* Sr₂BN₂(N₃) in No. 12: DD-RSH-CAM with spin-orbit coupling calculated Eg 4.99 eV
* KTlF₄ in No. 11: DD-r2SCANH with spin-orbit coupling calculated Eg 6.22 eV
* HfReOs in No. 63: DFT (PBE) calculated Eg 0.00 eV
* TaTeSe in No. 156: r2SCAN+D4 calculated Eg 0.00 eV